Relaxed structures from a DFT study of a free-standing (-111) film of 6 cation layers cut from monoclinic (P21/c) Hf0.5Zr0.5O2; Hf and Zr in alternate planes, 2×1 cell, bare, doped with 2 Y for Hf and 1 O vacancy per 88 Å² cell

They can include metastable forms, forms that only their symmetry keeps from distorting, and reference structures, such as a clean host or a free molecule. Many lattices were held, and may come from another functional. Learned potentials proposed many of the starting structures, and made any amorphous part.

A film (22 Hf, 95 O, 2 Y and 24 Zr atoms), relaxed in r2SCAN+rVV10:
143
Lattice="13.4523 0 0 3.2387 6.5365 0 0 0 32.2" pbc="T T F"
O 8.49 4.371 6.977
O 15.216 4.37 6.976
O 5.547 3.521 7.418
O 12.272 3.521 7.418
O 0.261 0.19 7.522
O 6.987 0.19 7.523
O 3.393 2.329 7.831
O 10.119 2.329 7.831
Zr 3.525 4.465 7.837
Zr 10.251 4.465 7.838
Hf 5.381 1.575 8.138
Hf 12.107 1.575 8.138
O 7.268 6.509 8.18
O 13.994 6.509 8.179
Zr 2.068 0.868 8.402
Zr 8.794 0.868 8.402
Hf 7.129 4.458 8.424
Hf 13.855 4.458 8.425
O 7.329 2.319 8.917
O 14.055 2.319 8.917
O 5.152 5.418 9.117
O 11.878 5.418 9.119
O 2.35 4.529 9.464
O 9.076 4.528 9.465
O 5.116 1.887 10.092
O 11.84 1.888 10.091
O 2.361 1.154 10.481
O 9.087 1.155 10.482
O 6.877 4.264 10.698
O 13.603 4.265 10.698
Zr 7.099 2.08 11.026
Zr 13.822 2.079 11.026
O 0.184 0.02 11.116
O 6.911 0.021 11.119
Hf 5.37 5.639 11.247
Hf 12.096 5.64 11.25
Zr 8.84 5.008 11.445
Zr 15.565 5.009 11.443
O 4.082 4.091 11.593
O 10.809 4.091 11.596
Hf 3.848 2.072 11.719
Hf 10.573 2.073 11.721
O 7.322 6.429 12.012
O 14.046 6.43 12.013
O 1.894 2.975 12.235
O 8.62 2.975 12.24
O 5.781 2.16 12.592
O 12.504 2.158 12.592
O 5.14 6.094 13.258
O 11.865 6.097 13.264
O 15.807 5.283 13.65
O 9.084 5.281 13.652
O 3.611 1.862 13.854
O 10.336 1.866 13.856
O 13.625 4.149 14.245
Zr 7.092 6.193 14.163
Zr 13.816 6.193 14.166
O 6.904 4.148 14.261
Hf 2.115 3.274 14.421
Hf 8.845 3.276 14.433
Zr 5.599 2.599 14.596
Zr 12.314 2.608 14.597
O 7.561 1.705 14.735
O 14.278 1.708 14.728
Hf 3.854 6.218 14.843
Hf 10.584 6.211 14.853
O 4.089 4.024 15.156
O 10.807 4.027 15.173
O 5.374 0.587 15.384
O 12.094 0.594 15.384
O 5.789 6.292 15.747
O 12.521 6.278 15.76
O 1.89 3.704 16.397
O 8.624 3.696 16.421
O 5.854 2.885 16.805
O 12.563 2.895 16.8
O 3.608 6.006 16.993
O 10.339 6.01 17.007
Zr 3.869 3.806 17.293
Zr 10.582 3.807 17.335
O 3.675 1.759 17.409
O 10.387 1.758 17.423
Hf 5.61 0.875 17.575
Hf 12.332 0.878 17.569
Zr 2.351 0.221 17.741
Zr 9.088 0.203 17.76
O 14.289 5.846 17.898
O 7.554 5.852 17.878
Hf 7.345 3.826 18.012
Hf 14.051 3.817 17.997
O 0.832 1.635 18.305
O 7.579 1.629 18.332
O 5.377 4.739 18.523
O 12.089 4.735 18.562
O 2.549 3.86 18.848
O 9.278 3.929 18.913
O 5.415 1.227 19.591
O 12.104 1.314 19.56
O 2.6 0.519 19.948
O 9.321 0.484 19.988
O 13.826 3.615 20.144
O 7.09 3.598 20.154
Zr 7.349 1.401 20.475
Zr 14.04 1.412 20.48
O 3.665 5.902 20.488
Hf 5.607 5.026 20.703
O 10.415 5.911 20.733
Zr 2.387 4.345 20.811
Hf 12.34 5.011 20.797
Zr 9.045 4.373 20.933
O 4.326 3.43 20.969
O 11.021 3.458 21.046
Hf 4.102 1.392 21.159
Hf 10.85 1.439 21.17
O 14.345 5.776 21.408
O 7.525 5.769 21.458
O 2.118 2.349 21.698
O 8.843 2.319 21.713
O 6.066 1.568 22.121
O 12.775 1.565 22.066
O 5.317 5.456 22.687
O 12.29 5.217 22.862
O 2.637 4.622 22.952
O 9.174 4.555 23.058
O 3.837 1.181 23.242
O 10.527 1.109 23.278
Zr 14.309 5.545 23.519
Hf 9.05 2.534 23.809
Zr 2.394 2.618 23.795
Zr 7.229 5.541 23.775
O 7.138 3.455 24.032
Zr 5.758 1.912 24.093
Y 12.51 2.002 24.22
O 1.153 1.117 24.31
Y 10.66 5.445 24.33
Hf 4.155 5.568 24.314
O 14.07 3.7 24.367
O 7.847 1.094 24.523
O 4.155 3.325 24.675
O 15.648 6.351 24.836
O 8.741 6.534 24.816
O 10.634 3.263 24.886
O 5.893 5.581 25.224

A film (22 Hf, 95 O, 2 Y and 24 Zr atoms), relaxed in r2SCAN+rVV10:
143
Lattice="13.4523 0 0 3.2387 6.5365 0 0 0 32.3" pbc="T T F"
O 8.494 4.352 7.021
O 15.22 4.352 7.021
O 5.551 3.504 7.462
O 12.277 3.504 7.462
O 0.265 0.172 7.566
O 6.992 0.172 7.567
O 3.397 2.312 7.877
O 10.123 2.311 7.876
Zr 3.529 4.448 7.881
Zr 10.255 4.448 7.882
Hf 5.385 1.557 8.181
Hf 12.111 1.557 8.181
O 7.272 6.491 8.221
O 13.998 6.491 8.221
Zr 8.799 0.85 8.446
Zr 2.073 0.85 8.446
Hf 7.133 4.441 8.468
Hf 13.859 4.441 8.469
O 7.333 2.302 8.96
O 14.059 2.302 8.96
O 5.157 5.4 9.162
O 11.883 5.4 9.164
O 2.354 4.513 9.508
O 9.08 4.512 9.509
O 5.12 1.868 10.135
O 11.845 1.869 10.134
O 2.366 1.136 10.525
O 9.092 1.137 10.525
O 6.881 4.247 10.741
O 13.607 4.247 10.742
Zr 7.103 2.062 11.069
Zr 13.828 2.061 11.069
O 0.189 0.003 11.161
O 6.916 0.002 11.163
Hf 5.374 5.621 11.293
Hf 12.1 5.622 11.294
Zr 8.844 4.991 11.488
Zr 15.57 4.992 11.488
O 4.087 4.073 11.638
O 10.814 4.073 11.639
Hf 3.853 2.054 11.763
Hf 10.578 2.054 11.763
O 7.326 6.411 12.056
O 14.051 6.412 12.057
O 1.898 2.957 12.279
O 8.625 2.957 12.281
O 5.785 2.141 12.634
O 12.509 2.14 12.634
O 5.145 6.077 13.304
O 11.87 6.077 13.308
O 9.088 5.263 13.695
O 15.812 5.266 13.694
O 3.615 1.844 13.898
O 10.341 1.846 13.898
Zr 7.097 6.173 14.21
Zr 13.82 6.174 14.211
O 6.908 4.128 14.3
O 13.631 4.13 14.289
Hf 2.122 3.257 14.465
Hf 8.85 3.256 14.47
Zr 5.602 2.579 14.638
Zr 12.323 2.586 14.638
O 7.564 1.686 14.775
O 14.286 1.689 14.773
Hf 3.861 6.198 14.89
Hf 10.587 6.194 14.896
O 4.093 4.006 15.2
O 10.815 4.008 15.209
O 5.379 0.568 15.428
O 12.101 0.575 15.428
O 5.796 6.268 15.797
O 12.524 6.262 15.806
O 1.896 3.69 16.44
O 8.628 3.68 16.453
O 5.853 2.867 16.842
O 12.571 2.879 16.845
O 3.615 5.989 17.04
O 10.343 5.989 17.049
Zr 3.874 3.788 17.34
Zr 10.592 3.791 17.362
O 3.677 1.739 17.451
O 10.395 1.742 17.457
Hf 5.612 0.856 17.624
Hf 12.339 0.86 17.612
Zr 2.361 0.2 17.796
Zr 9.086 0.2 17.805
O 7.563 5.828 17.93
O 14.292 5.833 17.944
Hf 7.342 3.799 18.042
Hf 14.063 3.804 18.038
O 0.845 1.619 18.353
O 7.57 1.613 18.367
O 5.379 4.717 18.571
O 12.098 4.723 18.604
O 2.555 3.853 18.894
O 9.282 3.887 18.931
O 5.398 1.22 19.633
O 12.118 1.286 19.606
O 2.614 0.492 20.013
O 9.33 0.486 20.032
O 7.097 3.586 20.185
O 13.834 3.603 20.186
Zr 7.321 1.391 20.543
Zr 14.067 1.397 20.522
O 3.671 5.887 20.556
O 10.414 5.882 20.68
Hf 5.611 5.006 20.764
Hf 12.337 5.005 20.795
Zr 2.389 4.328 20.864
Zr 9.048 4.354 20.92
O 4.322 3.411 21.021
O 11.035 3.443 21.058
Hf 10.868 1.43 21.205
Hf 4.136 1.372 21.254
O 7.524 5.729 21.537
O 14.308 5.758 21.475
O 2.13 2.334 21.751
O 8.853 2.318 21.773
O 6.074 1.519 22.149
O 12.798 1.56 22.105
O 5.316 5.359 22.766
O 12.195 5.267 22.906
O 2.611 4.632 22.992
O 9.312 4.587 23.009
O 10.593 1.136 23.339
O 3.812 1.148 23.359
Zr 14.293 5.55 23.581
Zr 9.083 2.502 23.873
Zr 2.376 2.613 23.858
Zr 7.233 5.516 23.85
O 7.307 3.46 24.172
Hf 10.624 5.417 24.219
Y 5.75 1.918 24.31
Y 12.553 1.992 24.255
O 1.14 1.106 24.393
O 14.031 3.703 24.381
Hf 4.13 5.528 24.382
O 8.023 0.88 24.531
O 3.981 3.414 24.85
O 10.71 3.482 24.9
O 8.876 6.296 24.884
O 15.629 6.339 24.889
O 5.894 5.561 25.279

A film (22 Hf, 95 O, 2 Y and 24 Zr atoms), relaxed in r2SCAN+rVV10:
143
Lattice="13.4523 0 0 3.2387 6.5365 0 0 0 32.3" pbc="T T F"
O 8.504 4.343 7.012
O 15.23 4.342 7.012
O 5.56 3.492 7.454
O 12.286 3.493 7.455
O 0.274 0.161 7.559
O 7.001 0.161 7.559
O 3.406 2.3 7.868
O 10.132 2.3 7.868
Zr 3.538 4.437 7.873
Zr 10.265 4.437 7.874
Hf 5.395 1.546 8.174
Hf 12.12 1.547 8.174
O 7.282 6.48 8.216
O 14.008 6.48 8.216
Zr 2.082 0.84 8.439
Zr 8.808 0.84 8.439
Hf 7.143 4.43 8.46
Hf 13.868 4.43 8.461
O 7.343 2.291 8.953
O 14.068 2.291 8.953
O 5.166 5.389 9.153
O 11.892 5.39 9.155
O 2.364 4.5 9.5
O 9.09 4.5 9.501
O 5.129 1.859 10.127
O 11.854 1.86 10.128
O 2.375 1.126 10.517
O 9.101 1.127 10.518
O 6.891 4.236 10.734
O 13.617 4.237 10.733
Zr 7.113 2.051 11.062
Zr 13.836 2.051 11.062
O 3.437 6.529 11.152
O 10.164 6.529 11.154
Hf 5.384 5.61 11.283
Hf 12.109 5.612 11.286
Zr 8.854 4.98 11.481
Zr 15.579 4.982 11.478
O 4.096 4.063 11.63
O 10.823 4.063 11.631
Hf 3.863 2.044 11.755
Hf 10.587 2.045 11.757
O 7.337 6.401 12.047
O 14.06 6.402 12.048
O 1.907 2.947 12.27
O 8.634 2.947 12.276
O 5.795 2.131 12.627
O 12.518 2.13 12.628
O 5.155 6.068 13.293
O 11.878 6.067 13.299
O 9.098 5.253 13.687
O 15.821 5.255 13.684
O 3.625 1.833 13.889
O 10.35 1.838 13.892
Zr 7.11 6.165 14.199
Zr 13.829 6.164 14.2
O 6.919 4.119 14.293
O 13.638 4.12 14.281
Hf 2.131 3.245 14.453
Hf 8.858 3.248 14.47
Zr 5.614 2.57 14.631
Zr 12.328 2.58 14.632
O 0.841 1.68 14.765
O 7.574 1.676 14.769
Hf 3.87 6.189 14.876
Hf 10.595 6.183 14.889
O 4.105 3.997 15.188
O 10.819 3.999 15.209
O 5.388 0.56 15.42
O 12.109 0.564 15.418
O 5.806 6.257 15.783
O 12.533 6.255 15.793
O 1.909 3.681 16.426
O 8.632 3.667 16.456
O 5.866 2.862 16.839
O 12.581 2.862 16.835
O 3.628 5.979 17.029
O 10.348 5.984 17.04
Zr 3.893 3.779 17.324
O 3.687 1.732 17.442
Zr 10.586 3.781 17.371
O 10.404 1.731 17.458
Hf 12.349 0.847 17.594
Hf 5.622 0.852 17.621
Zr 2.382 0.182 17.777
Zr 9.087 0.19 17.789
O 7.572 5.82 17.918
O 14.3 5.824 17.925
Hf 14.07 3.799 18.016
Hf 7.358 3.791 18.06
O 0.867 1.606 18.338
O 7.574 1.605 18.369
O 5.389 4.707 18.574
O 12.107 4.714 18.574
O 2.566 3.85 18.874
O 9.287 3.881 18.947
O 5.4 1.21 19.631
O 12.151 1.269 19.595
O 2.623 0.482 20.003
O 9.334 0.466 20
O 7.106 3.584 20.206
O 13.844 3.582 20.163
Zr 7.317 1.372 20.547
Zr 14.103 1.388 20.474
O 3.682 5.891 20.582
O 10.416 5.867 20.683
Zr 2.409 4.311 20.834
Hf 5.625 4.999 20.775
Hf 12.34 4.985 20.774
O 4.327 3.404 21.009
O 11.043 3.42 21.037
Zr 9.056 4.344 20.987
Hf 10.842 1.412 21.146
Hf 4.146 1.363 21.262
O 14.366 5.755 21.404
O 7.527 5.735 21.562
O 2.126 2.317 21.737
O 8.865 2.272 21.752
O 12.819 1.61 22.118
O 6.07 1.518 22.154
O 5.308 5.327 22.774
O 12.279 5.285 22.814
O 2.574 4.571 22.989
O 9.283 4.515 23.066
O 10.644 1.081 23.238
O 3.774 1.17 23.354
Zr 14.254 5.504 23.486
Hf 2.351 2.591 23.818
Zr 9.121 2.479 23.863
Zr 7.274 5.496 23.879
Zr 12.543 1.886 24.093
O 7.31 3.465 24.225
Y 5.747 1.928 24.329
O 13.918 3.594 24.258
O 1.047 1.118 24.368
Y 10.721 5.408 24.386
Hf 4.137 5.491 24.377
O 8.065 0.983 24.627
O 10.924 3.132 24.801
O 15.595 6.424 24.792
O 3.905 3.414 24.86
O 8.789 6.356 24.928
O 5.855 5.571 25.288

A film (22 Hf, 95 O, 2 Y and 24 Zr atoms), relaxed in r2SCAN+rVV10:
143
Lattice="13.4523 0 0 3.2387 6.5365 0 0 0 32.3" pbc="T T F"
O 8.476 4.367 7
O 15.204 4.367 7.002
O 5.531 3.525 7.446
O 12.259 3.523 7.446
O 0.246 0.2 7.552
O 6.971 0.2 7.551
O 3.378 2.347 7.896
O 10.103 2.346 7.894
Zr 3.51 4.476 7.866
Zr 10.235 4.475 7.863
Hf 5.365 1.581 8.169
Hf 12.091 1.58 8.167
O 7.244 6.517 8.172
O 13.969 6.516 8.17
Zr 2.053 0.873 8.435
Zr 8.778 0.873 8.433
Hf 7.114 4.468 8.449
Hf 13.84 4.468 8.448
O 7.315 2.327 8.952
O 14.042 2.327 8.953
O 5.138 5.425 9.148
O 11.864 5.424 9.145
O 2.325 4.575 9.487
O 9.051 4.572 9.483
O 5.104 1.861 10.126
O 11.832 1.858 10.124
O 2.348 1.148 10.517
O 9.074 1.146 10.515
O 6.863 4.269 10.727
O 13.59 4.268 10.727
Zr 7.08 2.079 11.059
Zr 13.808 2.08 11.058
O 0.177 0.027 11.196
O 6.902 0.025 11.187
Hf 5.357 5.637 11.285
Hf 12.082 5.635 11.28
Zr 8.826 5.005 11.473
Zr 15.555 5.003 11.477
O 4.059 4.084 11.584
O 10.782 4.084 11.579
Hf 3.837 2.071 11.755
Hf 10.56 2.071 11.75
O 7.311 6.427 12.058
O 14.041 6.424 12.056
O 1.88 2.973 12.271
O 8.604 2.974 12.264
O 5.759 2.201 12.621
O 12.483 2.214 12.615
O 5.14 6.013 13.308
O 11.865 6.012 13.3
O 15.802 5.247 13.699
O 9.068 5.253 13.687
O 10.325 1.846 13.879
O 3.605 1.85 13.887
Zr 7.083 6.171 14.203
Zr 13.804 6.173 14.199
O 6.895 4.139 14.384
O 13.633 4.14 14.392
Hf 2.111 3.245 14.469
Hf 8.832 3.248 14.462
Zr 5.591 2.564 14.648
Zr 12.307 2.581 14.634
O 7.53 1.666 14.68
O 14.25 1.674 14.678
Hf 3.851 6.195 14.89
Hf 10.57 6.187 14.883
O 4.089 3.992 15.242
O 10.796 3.997 15.216
O 5.358 0.558 15.444
O 12.085 0.572 15.421
O 5.774 6.401 15.774
O 12.493 6.351 15.773
O 1.93 3.486 16.481
O 8.621 3.524 16.454
O 12.558 2.826 16.85
O 5.836 2.777 16.868
O 3.61 5.956 17.029
O 10.344 5.957 17.023
Zr 3.865 3.734 17.381
Zr 10.553 3.743 17.374
Hf 12.331 0.818 17.607
O 10.403 1.71 17.604
Hf 5.634 0.77 17.679
Zr 2.364 0.138 17.798
Zr 9.071 0.148 17.79
O 3.744 1.718 17.832
O 7.517 5.759 17.773
O 14.247 5.778 17.793
Hf 14.06 3.772 18.036
Hf 7.343 3.738 18.06
O 0.835 1.581 18.367
O 7.58 1.568 18.422
O 5.372 4.674 18.576
O 12.077 4.686 18.603
O 2.519 4.034 18.906
O 9.236 3.985 18.877
O 12.153 1.018 19.642
O 5.68 0.547 19.762
O 2.492 0.327 19.981
O 9.245 0.336 20.05
O 7.026 3.42 20.192
O 13.862 3.528 20.16
Zr 14.093 1.311 20.497
Zr 7.376 1.315 20.636
Zr 12.372 4.84 20.844
Hf 5.564 4.895 20.813
O 11.013 3.31 20.863
O 4.23 3.393 20.866
Zr 2.37 4.281 20.937
O 3.664 5.865 20.921
Y 9.013 4.333 21.009
Y 4.112 1.261 21.191
Hf 10.862 1.329 21.195
O 14.243 5.703 21.618
O 7.37 5.609 21.705
O 2.058 2.306 21.811
O 10.63 5.88 21.757
O 8.913 2.085 21.916
O 12.82 1.648 22.097
O 6.101 1.798 22.263
O 12.445 4.409 22.894
O 5.352 4.94 22.899
O 2.516 4.52 23.144
O 10.803 1.088 23.288
O 8.923 4.229 23.355
O 3.757 1.018 23.492
Zr 14.087 5.488 23.745
Hf 10.764 5.207 23.815
Zr 7.256 5.517 23.848
Hf 2.34 2.545 23.859
Hf 9.186 2.224 23.97
Zr 12.636 1.881 24.072
O 1.081 0.951 24.168
Zr 5.647 1.921 24.187
Hf 4.123 5.399 24.401
O 9.158 6.474 24.549
O 12.154 6.533 24.466
O 14.076 3.45 24.602
O 10.867 3.236 24.693
O 7.395 2.577 24.799
O 4.049 3.238 24.831
O 15.632 6.414 24.875
O 5.916 5.452 25.3

A film (22 Hf, 95 O, 2 Y and 24 Zr atoms), relaxed in r2SCAN+rVV10:
143
Lattice="13.4523 0 0 3.2387 6.5365 0 0 0 32.3" pbc="T T F"
O 8.494 4.335 7.009
O 15.22 4.335 7.008
O 5.55 3.484 7.451
O 12.276 3.485 7.45
O 0.264 0.153 7.555
O 6.991 0.153 7.556
O 3.396 2.292 7.862
O 10.122 2.292 7.861
Zr 3.528 4.429 7.869
Zr 10.255 4.429 7.869
Hf 5.384 1.539 8.172
Hf 12.11 1.539 8.171
O 7.273 6.472 8.214
O 13.998 6.472 8.214
Zr 2.072 0.832 8.434
Zr 8.798 0.833 8.434
Hf 7.133 4.421 8.457
Hf 13.859 4.421 8.457
O 7.332 2.283 8.95
O 14.058 2.283 8.949
O 5.156 5.382 9.149
O 11.882 5.382 9.151
O 2.354 4.489 9.496
O 9.081 4.488 9.497
O 5.118 1.854 10.125
O 11.844 1.854 10.123
O 2.365 1.12 10.513
O 9.09 1.12 10.514
O 6.881 4.228 10.73
O 13.607 4.228 10.729
Zr 7.1 2.043 11.06
Zr 13.827 2.043 11.059
O 3.426 6.52 11.145
O 10.152 6.52 11.146
Hf 5.373 5.604 11.277
Hf 12.099 5.604 11.278
Zr 8.844 4.972 11.476
Zr 15.569 4.972 11.476
O 4.087 4.055 11.628
O 10.814 4.055 11.629
Hf 3.851 2.037 11.754
Hf 10.577 2.036 11.753
O 7.325 6.394 12.041
O 14.05 6.394 12.042
O 1.897 2.938 12.272
O 8.623 2.939 12.273
O 5.784 2.12 12.627
O 12.509 2.118 12.624
O 5.141 6.066 13.287
O 11.867 6.068 13.29
O 9.088 5.246 13.68
O 15.812 5.247 13.68
O 3.612 1.83 13.888
O 10.338 1.831 13.888
Zr 7.098 6.158 14.19
Zr 13.821 6.158 14.194
O 6.907 4.112 14.28
O 13.631 4.112 14.27
Hf 2.119 3.241 14.464
Hf 8.846 3.241 14.464
Zr 5.595 2.573 14.632
Zr 12.321 2.575 14.627
O 0.836 1.674 14.781
O 7.565 1.673 14.783
Hf 3.86 6.176 14.874
Hf 10.588 6.177 14.877
O 4.082 3.99 15.2
O 10.807 3.992 15.199
O 5.377 0.555 15.406
O 12.1 0.559 15.404
O 5.799 6.235 15.774
O 12.526 6.229 15.784
O 1.89 3.697 16.446
O 8.626 3.689 16.453
O 5.847 2.867 16.831
O 12.564 2.878 16.827
O 3.612 5.977 17.029
O 10.342 5.975 17.037
O 3.673 1.727 17.436
O 10.391 1.727 17.439
Zr 3.842 3.773 17.359
Zr 10.583 3.77 17.357
Hf 5.624 0.851 17.591
Hf 12.347 0.857 17.583
Zr 2.356 0.186 17.763
Zr 9.08 0.179 17.781
O 7.564 5.825 17.948
Hf 7.334 3.791 18.038
Hf 14.056 3.8 18.047
O 14.283 5.833 17.959
O 0.881 1.632 18.293
O 7.612 1.626 18.321
O 5.356 4.697 18.567
O 12.067 4.688 18.605
O 2.541 3.857 18.952
O 9.286 3.854 18.971
O 12.204 1.321 19.545
O 5.485 1.287 19.56
O 2.491 0.432 19.951
O 9.205 0.404 19.975
O 7.077 3.574 20.17
O 13.798 3.588 20.18
Zr 7.333 1.385 20.494
Zr 14.074 1.399 20.465
Hf 5.558 4.982 20.728
O 3.572 5.924 20.662
O 10.278 5.912 20.723
Hf 12.27 4.974 20.79
Zr 9.036 4.323 20.949
Zr 2.318 4.355 20.967
O 4.255 3.529 21.105
Y 10.837 1.319 21.189
Y 4.093 1.371 21.18
O 10.972 3.518 21.261
O 7.505 5.637 21.59
O 14.166 5.592 21.68
O 2.05 2.335 21.826
O 8.776 2.294 21.838
O 12.893 1.563 22.227
O 6.132 1.724 22.287
O 5.354 5.392 22.772
O 11.965 5.527 22.821
O 2.566 4.579 23.165
O 9.076 4.491 23.301
O 3.803 1.091 23.502
O 10.635 1.106 23.495
Hf 2.335 2.59 23.824
Hf 9.263 2.556 23.808
Zr 7.295 5.641 23.767
Zr 14.008 5.535 23.88
Zr 12.622 1.793 24.145
Zr 5.699 1.964 24.188
O 13.92 3.465 24.274
Hf 4.152 5.439 24.35
O 1.154 1.016 24.44
Hf 10.872 5.33 24.418
O 7.563 2.453 24.743
O 10.976 3.328 24.733
O 5.932 0.034 24.769
O 4.105 3.288 24.757
O 15.673 6.379 24.894
O 6.022 5.27 25.188
O 12.538 5.823 25.292

A film (22 Hf, 95 O, 2 Y and 24 Zr atoms), relaxed in r2SCAN+rVV10:
143
Lattice="13.4523 0 0 3.2387 6.5365 0 0 0 32.4" pbc="T T F"
O 8.501 4.404 7.003
O 15.228 4.404 7.003
O 5.556 3.562 7.45
O 12.282 3.561 7.449
O 0.27 0.237 7.556
O 6.995 0.238 7.555
O 3.402 2.385 7.9
O 10.128 2.385 7.899
Zr 3.534 4.513 7.869
Zr 10.259 4.512 7.869
O 4.029 0.017 8.171
O 10.754 0.017 8.168
Hf 5.389 1.619 8.172
Hf 12.115 1.618 8.171
Zr 2.078 0.909 8.437
Zr 8.802 0.91 8.436
Hf 7.138 4.506 8.452
Hf 13.864 4.506 8.45
O 7.339 2.365 8.956
O 14.066 2.365 8.955
O 11.889 5.462 9.149
O 5.163 5.462 9.151
O 2.348 4.611 9.489
O 9.074 4.61 9.489
O 5.129 1.898 10.13
O 11.855 1.896 10.128
O 2.373 1.186 10.52
O 9.098 1.185 10.519
O 6.887 4.306 10.731
O 13.614 4.304 10.73
Zr 7.105 2.117 11.063
Zr 13.832 2.117 11.059
O 0.2 0.063 11.194
O 6.925 0.063 11.187
Hf 5.381 5.675 11.29
Hf 12.105 5.674 11.285
Zr 8.849 5.043 11.478
Zr 15.578 5.042 11.477
O 4.083 4.121 11.59
O 10.807 4.122 11.588
Hf 3.863 2.107 11.758
Hf 10.584 2.108 11.756
O 7.335 6.464 12.063
O 14.063 6.462 12.058
O 1.904 3.009 12.274
O 8.628 3.012 12.271
O 5.785 2.235 12.628
O 12.508 2.244 12.621
O 5.162 6.06 13.311
O 11.885 6.063 13.305
O 9.091 5.296 13.694
O 15.823 5.289 13.697
O 3.628 1.886 13.89
O 10.349 1.882 13.885
Zr 7.107 6.211 14.213
Zr 13.827 6.211 14.203
O 6.92 4.177 14.379
O 13.656 4.175 14.381
Hf 2.138 3.284 14.461
Hf 8.856 3.289 14.467
Zr 12.335 2.616 14.637
O 7.557 1.709 14.703
O 14.279 1.714 14.695
Zr 5.614 2.607 14.656
Hf 3.869 6.231 14.893
Hf 10.589 6.229 14.892
O 4.108 4.034 15.231
O 10.826 4.036 15.207
O 12.11 0.609 15.429
O 5.381 0.605 15.451
O 5.79 6.417 15.783
O 12.519 6.367 15.779
O 1.955 3.547 16.475
O 8.652 3.587 16.46
O 5.848 2.852 16.879
O 12.593 2.871 16.867
O 3.624 5.991 17.032
O 10.358 5.99 17.033
Zr 3.9 3.785 17.383
Zr 10.576 3.79 17.356
O 10.431 1.749 17.541
Hf 12.35 0.85 17.625
Hf 5.636 0.828 17.695
O 3.74 1.754 17.74
Zr 2.389 0.172 17.799
Zr 9.09 0.228 17.78
O 7.542 5.795 17.775
O 14.28 5.807 17.826
Hf 14.123 3.792 18.023
Hf 7.369 3.79 18.083
O 0.856 1.589 18.392
O 7.566 1.612 18.362
O 5.377 4.735 18.598
O 12.108 4.741 18.608
O 2.561 4.005 18.929
O 9.308 3.997 18.898
O 12.148 1.098 19.666
O 5.505 0.674 19.791
O 2.576 0.41 20.04
O 9.386 0.411 19.989
O 13.909 3.523 20.17
O 7.085 3.623 20.194
Zr 14.088 1.317 20.516
Y 7.419 1.414 20.665
Zr 12.439 4.92 20.669
Hf 5.608 4.948 20.842
O 3.663 5.848 20.791
O 4.288 3.334 20.918
O 11.171 3.391 20.977
Zr 2.391 4.267 20.973
Y 9.106 4.497 21.017
Hf 10.852 1.389 21.246
Zr 4.124 1.286 21.287
O 14.147 5.608 21.698
O 7.405 5.736 21.73
O 2.122 2.262 21.798
O 9.024 2.347 21.851
O 11.005 5.863 21.938
O 12.785 1.549 22.158
O 5.954 1.725 22.283
O 5.315 5.153 22.889
O 2.616 4.518 23.134
O 9.101 4.521 23.273
O 3.799 1.115 23.421
O 10.621 1.067 23.357
Hf 2.38 2.53 23.865
Hf 9.122 2.559 23.867
Zr 14.213 5.518 23.85
Zr 7.222 5.47 23.962
Hf 10.693 5.627 24.019
Zr 12.551 1.877 24.131
O 13.942 3.434 24.113
Zr 5.761 1.927 24.238
O 1.075 1.029 24.341
O 7.783 1.073 24.265
O 7.203 3.421 24.423
Hf 4.145 5.439 24.467
O 10.939 3.27 24.594
O 12.51 5.526 24.75
O 4.071 3.267 24.879
O 8.903 6.477 24.86
O 15.658 6.41 24.958
O 5.862 5.6 25.397
